CuGaSe2, doped with 10^20.2 cm⁻³ Be, grown at 950 °C with anion share 0 and copper share 0.4
functional: our DFT code (r2SCAN)
remark: in holes, at the solubility limit
log10 of the maximum achievable doping in cm⁻³: 20.44

crystal of CdTe grown at anion share 0.25 and a temperature of 1000 °C, with phosphorus doping of 10^17.2 per cm³
functional: our DFT code (r2SCAN)
remark: in holes, at the solubility limit
log10 of the maximum achievable doping in cm⁻³: 19.86

GaAs:C with 40% AlAs ([C] = 10^19.9 cm⁻³, T_growth = 900 °C, anion share 0.7)
functional: VASP (PBEsol with hybrid band edges)
remark: in holes, at the solubility limit
log10 of the maximum achievable doping in cm⁻³: 7.009

crystal of WSe2 grown at anion share 0.6 and a temperature of 650 °C, with tantalum doping of 10^19.3 per cm³
functional: HSE06 defect energies with mass action
remark: in holes, at the solubility limit
log10 of the maximum achievable doping in cm⁻³: 20.59